compound  space group  system  functional  remark  result
Sb2Te3  -  Te primary knock-on atom (PKA), tetradymite structure, bonded to 3 Sb, 140-atom cell at 0 K, at r2SCAN+rVV10's lattice, kicked about 3° off the line of one of its bonds, towards that neighbour, 3° from pointing at a bonded neighbour, 53° from the c axis, on a line that passes 0.2 Å from the Sb atom 3.0 Å ahead, one trajectory after a recoil of 35.7 eV  r²SCAN  not checked against measurements  potential energy over the perfect crystal's (at the trajectory's highest frame) 18.92 eV
rhombohedral perovskite LaAlO3  -  interstitial C atom, with the pure elements as reservoirs  HSE06  a lower state may be missing; not checked against measurements  formation energy with Fermi level in mid gap 6.63 eV; most stable charge with Fermi level in mid gap 2 e; formation energy with Fermi level at valence band top (charge +4) -4.08 eV; formation energy with Fermi level at valence band top (charge +2) 1.15 eV; formation energy with Fermi level at valence band top (charge 0) 7.49 eV; formation energy with Fermi level at valence band top (charge -1) 11.15 eV
gallium zinc oxide (amorphous, 2 Ga per 1 Zn)  -  O atom (bonded to 1 Ga and 3 Zn at 1.88 to 2.03 Å), defect-free, quenched sample 4  r²SCAN  such values missed their lab check; a learned potential made the glass  quadrupole coupling C_Q of ¹⁷O 3.35 MHz; field-gradient asymmetry η 0.58
β-Si3N4(0001) surface with 6.0 NH2/nm² and 6.0 NH/nm²  -  reaction N-H* + GeMe4 → N-GeMe3* + CH4 (first ligand exchange), 1.50 nm² cell  HSE06-D3(BJ)//r2SCAN+rVV10  r2SCAN+rVV10 missed its lab check on barriers  activation barrier (from the adsorbed state) 2.48 eV; transition-state energy (relative to the separated reactants) 1.99 eV; reverse barrier (from the adsorbed products) 2.84 eV; overall barrier (largest rise from any state to a later one, desorption included) 2.48 eV
AlH2F adsorbate on NiAl(100), Al-terminated  -  -  RPBE//rev-vdW-DF2  the same calculation in rev-vdW-DF2 missed its lab check  adsorption energy (negative if bound) -2.19 eV; formation energy (against Al(s), HF(g) and H2(g)) -2.60 eV
α-cristobalite SiO2(101) with a single-silanol density of 4.9 nm⁻²  -  reaction O-InMe2* + H → O-InMe* + CH4 (ligand's removal by a hydrogen atom; following O-H* + InMe3 → O-InMe2* + CH4; the grafted In is bonded to one O and one OH of the surface), 1.63 nm² cell  HSE06-D3(BJ)//r2SCAN+rVV10 with a ωB97M-V cluster correction  not checked against measurements; an electron probably moves, or a bond changes, on adsorption; the surface has already gained unpaired spins  adsorption energy before reaction (negative if bound) -0.25 eV
bare InAs(110)  -  etch step *In + *AsH2 + HBr(g) → *In-Br + AsH3(g) (HBr turning AsH2 into AsH3; once the site has reacted with 2 HBr), 1.57 nm² cell  HSE06-D3(BJ)//r2SCAN+rVV10  not checked against measurements; a better way to the gas may need less; includes a rearrangement after desorption  desorption energy of the gaseous product 0.07 eV
amorphous InGaZnO4 (cooled at 3 K/ps)  -  O atom (neighbours Ga at 1.82 Å (which has 4 O), Zn at 1.94 Å (4 O), In at 2.07 Å (5 O)), defect-free, quenched sample 6, 1 eV broadening, energy scale calibrated to ZnO's measured peak  r2SCAN with half a core hole  such values missed their lab check; a learned potential made the glass  onset of the O K-edge absorption (where the cross-section reaches 0.25 Mb) 532.30 eV; centroid of the O K-edge absorption (over 528 to 548 eV) 538.86 eV; peak energy of the O K-edge absorption (1st of 3 peaks) 535.4 eV; peak energy of the O K-edge absorption (2nd of 3 peaks) 539.0 eV; peak energy of the O K-edge absorption (3rd of 3 peaks) 545.3 eV
amorphous 3:1:1 indium-gallium-zinc oxide  -  O atom (bonded to 3 In and 1 Ga; 3.96 Å from the defect) at an O vacancy holding one H (charge -1; as H on metal; the missing O was bonded to 2 In and 2 Zn; nearest metals Zn at 1.9 Å, In at 2.2 Å, In at 2.3 Å, Zn at 2.3 Å and Zn at 3.0 Å)  HSE06 on r2SCAN geometries  such values missed their lab check; a learned potential made the glass; it may ionize in a larger cell; metals trap two of the electrons, and in HSE06 such forms are almost never as stable as charge +1  quadrupole coupling C_Q of ¹⁷O 3.44 MHz
C  Fd-3m  Zr on C's site, net spin 0 μB at charge 0 and 1 μB at charge -1  HISS  such barriers missed their lab check, and real ones can be far lower  classical capture barrier from the configuration-coordinate curves (electron capture at charge 0) 0.00 eV
gallium zinc oxide (amorphous, 1 Ga per 5 Zn)  -  O atom (neighbours Zn at 1.90 Å (which has 4 O), Zn at 1.94 Å (4 O), Zn at 1.95 Å (4 O), Zn at 1.99 Å (4 O)), defect-free, quenched sample 7, 1 eV broadening, energy scale calibrated to ZnO's measured peak  r2SCAN with half a core hole  not checked against measurements; a learned potential made the glass  peak cross-section of the O K-edge absorption (1st of 4 peaks) 0.75 Mb; peak cross-section of the O K-edge absorption (2nd of 4 peaks) 1.08 Mb; peak cross-section of the O K-edge absorption (3rd of 4 peaks) 0.53 Mb; peak cross-section of the O K-edge absorption (4th of 4 peaks) 0.53 Mb
antiferrodistortive SrTiO3  -  Mo atom occupying a Ti lattice site, charge +1, spin 1/2, about C1 symmetry, nucleus: O with 1 Mo at 1.94 Å, 1 Ti at 2.02 Å and 2 Sr at 2.72 to 2.76 Å, 1.94 Å from the atom with the most spin  DD-PBE0 on HSE06 geometries  some of the distortion may be the host's own  isotropic ¹⁷O hyperfine coupling a -0.10 MHz; axial ¹⁷O hyperfine coupling b (A∥ = a + 2b) -8.66 MHz; quadrupole coupling eQVzz/h of ¹⁷O -1.75 MHz; net spin on the atom (in its Voronoi cell) 0.059 electrons